Simulation summary

compound & symmetry & case & method & remark & result \\
\hline
KBiHf₂O₆ & R3 & - & revTPSS & - & photon energy at which the absorption coefficient reaches 10 μm⁻¹ 4.075 eV; reflectivity R(λ = 589 nm) 15.86 %; 589 nm refractive index 2.324; extinction coefficient k at 589 nm 0.000; 193 nm refractive index 2.367; extinction coefficient k at 193 nm 1.745 \\
chalcopyrite MgSiAs₂ & I-42d & shear strain of +0.75% between the [100] and [001] directions & GGA-PBEsol & - & photon energy at which the absorption coefficient reaches 10 μm⁻¹ 2.153 eV; reflectivity R(λ = 589 nm) 40.54 %; 589 nm refractive index 4.479; extinction coefficient k at 589 nm 0.338; 193 nm refractive index 1.268; extinction coefficient k at 193 nm 2.527 \\
K₂SnSeTe & P2₁/m & - & GGA-PBEsol & doubtful & photon energy at which the absorption coefficient reaches 10 μm⁻¹ 1.498 eV; reflectivity R(λ = 589 nm) 23.17 % \\
BaAgPS4 & I-4 & - & HSE & - & photon energy at which the absorption coefficient reaches 10 μm⁻¹ 4.199 eV; reflectivity R(λ = 589 nm) 12.80 %; 589 nm refractive index 2.114; extinction coefficient k at 589 nm 0.000; 193 nm refractive index 2.334; extinction coefficient k at 193 nm 1.212 \\
In2AlPAs2 & Pm & on the lattice of In2GaPAs2 & r²SCAN & - & photon energy at which the absorption coefficient reaches 10 μm⁻¹ 2.319 eV; reflectivity R(λ = 589 nm) 33.07 %; 589 nm refractive index 3.682; extinction coefficient k at 589 nm 0.292; 193 nm refractive index 1.369; extinction coefficient k at 193 nm 2.634 \\
Zn₈S₆TeSe & Pm & - & GGA-PBEsol & - & photon energy at which the absorption coefficient reaches 10 μm⁻¹ 3.353 eV; reflectivity R(λ = 589 nm) 24.18 %; 589 nm refractive index 2.932; extinction coefficient k at 589 nm 0.081; 193 nm refractive index 2.173; extinction coefficient k at 193 nm 2.239 \\
β-SrGeP₂O₈ & - & biaxially strained by +2.4% in the (001) plane, cell otherwise fixed & r²SCAN & - & photon energy at which the absorption coefficient reaches 10 μm⁻¹ 5.921 eV; reflectivity R(λ = 589 nm) 6.545 %; 589 nm refractive index 1.688; extinction coefficient k at 589 nm 0.000; 193 nm refractive index 1.956; extinction coefficient k at 193 nm 0.196 \\
Li₈Se₃SO₁₆ & P2 & - & GW (G₀W₀@r²SCAN) & - & photon energy at which the absorption coefficient reaches 10 μm⁻¹ 8.265 eV; reflectivity R(λ = 589 nm) 4.801 %; 589 nm refractive index 1.561; extinction coefficient k at 589 nm 0.000; 193 nm refractive index 1.687; extinction coefficient k at 193 nm 0.000 \\
BaAs₂Nb₂O₉ & I4/mmm & - & DD-RSH-CAM & - & photon energy at which the absorption coefficient reaches 10 μm⁻¹ 4.453 eV; reflectivity R(λ = 589 nm) 17.12 %; 589 nm refractive index 2.411; extinction coefficient k at 589 nm 0.000; 193 nm refractive index 2.601; extinction coefficient k at 193 nm 1.542 \\
Cd₅HgSSe₅ & P3m1 & - & r²SCAN & - & photon energy at which the absorption coefficient reaches 10 μm⁻¹ 2.516 eV; reflectivity R(λ = 589 nm) 21.56 %; 589 nm refractive index 2.680; extinction coefficient k at 589 nm 0.353; 193 nm refractive index 2.538; extinction coefficient k at 193 nm 1.610 \\
chalcopyrite MgSiP2 & I-42d & - & r²SCAN & - & photon energy at which the absorption coefficient reaches 10 μm⁻¹ 3.098 eV; reflectivity R(λ = 589 nm) 27.20 %; 589 nm refractive index 3.180; extinction coefficient k at 589 nm 0.002; 193 nm refractive index 1.830; extinction coefficient k at 193 nm 2.481 \\
CaBi₂TiO₆ & R3 & pressure: 8 GPa & GGA-PBEsol & - & photon energy at which the absorption coefficient reaches 10 μm⁻¹ 2.861 eV; reflectivity R(λ = 589 nm) 23.86 %; 589 nm refractive index 2.910; extinction coefficient k at 589 nm 0.000; 193 nm refractive index 2.275; extinction coefficient k at 193 nm 1.927 \\
Sc₂TaNbO₈ & P2 & - & HSE & - & photon energy at which the absorption coefficient reaches 10 μm⁻¹ 5.593 eV; reflectivity R(λ = 589 nm) 13.46 %; 589 nm refractive index 2.159; extinction coefficient k at 589 nm 0.000; 193 nm refractive index 2.990; extinction coefficient k at 193 nm 0.976 \\
LiAlSe₂ & Fdd2 & - & GGA-PBEsol & - & photon energy at which the absorption coefficient reaches 10 μm⁻¹ 3.791 eV; reflectivity R(λ = 589 nm) 19.08 %; 589 nm refractive index 2.551; extinction coefficient k at 589 nm 0.000; 193 nm refractive index 2.183; extinction coefficient k at 193 nm 1.949 \\
Al₅P₂As₃ & I-4m2 & - & HSE & - & photon energy at which the absorption coefficient reaches 10 μm⁻¹ 3.886 eV; reflectivity R(λ = 589 nm) 23.83 %; 589 nm refractive index 2.907; extinction coefficient k at 589 nm 0.000; 193 nm refractive index 2.084; extinction coefficient k at 193 nm 2.914 \\
MnGaNO & Pca2₁ & - & GGA-PBEsol & not the ground state & photon energy at which the absorption coefficient reaches 10 μm⁻¹ 3.242 eV; reflectivity R(λ = 589 nm) 18.20 %; extinction coefficient k at 589 nm 0.218; 193 nm refractive index 2.146; extinction coefficient k at 193 nm 1.248 \\
LaScAl₂O₆ & P-3m1 & - & HSE & - & photon energy at which the absorption coefficient reaches 10 μm⁻¹ 5.642 eV; reflectivity R(λ = 589 nm) 10.97 %; 589 nm refractive index 1.991; extinction coefficient k at 589 nm 0.000; 193 nm refractive index 2.650; extinction coefficient k at 193 nm 0.515 \\
InGa₂AlSb₄ & Fmm2 & - & r²SCAN & - & photon energy at which the absorption coefficient reaches 10 μm⁻¹ 1.661 eV; reflectivity R(λ = 589 nm) 42.55 %; 589 nm refractive index 4.273; extinction coefficient k at 589 nm 1.395; 193 nm refractive index 0.780; extinction coefficient k at 193 nm 2.236 \\
InB₃AsSb₃ & Amm2 & - & Hartree-Fock & doubtful & photon energy at which the absorption coefficient reaches 10 μm⁻¹ 7.069 eV; reflectivity R(λ = 589 nm) 17.33 %; 589 nm refractive index 2.426; extinction coefficient k at 589 nm 0.000; 193 nm refractive index 3.081; extinction coefficient k at 193 nm 0.060 \\
CdAlF₅ & Immm & at the lattice parameters of CuAlF₅ & r²SCAN & - & photon energy at which the absorption coefficient reaches 10 μm⁻¹ 8.014 eV; reflectivity R(λ = 589 nm) 2.927 %; 589 nm refractive index 1.413; extinction coefficient k at 589 nm 0.000; 193 nm refractive index 1.509; extinction coefficient k at 193 nm 0.000 \\
Cu₂ZnSiSe₄ & Pmn2₁ & pressure: 1.5 GPa & HSE & - & photon energy at which the absorption coefficient reaches 10 μm⁻¹ 3.295 eV; reflectivity R(λ = 589 nm) 24.36 %; 589 nm refractive index 2.949; extinction coefficient k at 589 nm 0.038; 193 nm refractive index 2.623; extinction coefficient k at 193 nm 1.562 \\
NaCuIn2Se4 & Fmm2 & - & GGA-PBEsol & - & photon energy at which the absorption coefficient reaches 10 μm⁻¹ 1.432 eV; reflectivity R(λ = 589 nm) 24.30 %; 589 nm refractive index 2.692; extinction coefficient k at 589 nm 0.771; 193 nm refractive index 1.828; extinction coefficient k at 193 nm 2.015 \\
Mg3Al2P4 & C2/c & at 3 GPa & GGA-PBEsol & - & photon energy at which the absorption coefficient reaches 10 μm⁻¹ 2.563 eV; reflectivity R(λ = 589 nm) 35.02 %; 589 nm refractive index 3.896; extinction coefficient k at 589 nm 0.110; 193 nm refractive index 1.183; extinction coefficient k at 193 nm 2.724 \\
BeCaO₂ & I-42d & +1% (001) biaxial strain & DD-PBE0 & - & photon energy at which the absorption coefficient reaches 10 μm⁻¹ 8.351 eV; reflectivity R(λ = 589 nm) 7.383 %; 589 nm refractive index 1.746; extinction coefficient k at 589 nm 0.000; 193 nm refractive index 1.946; extinction coefficient k at 193 nm 0.000 \\